Simulation summary

Crystal	Space group	System	Theory	Result
ReAg₂Cl₆	Fm3̄m, No. 225	-	HSE12	total magnetic moment per atom 0.3 μB per atom
MoNb₂O₈	Cmm2, No. 35	-2.4% axial strain in the [010] direction	PBEsol	E(ε) − E(0) 7.209 meV atom⁻¹; uniaxial stress (+ tensile, − compressive) -6.721 GPa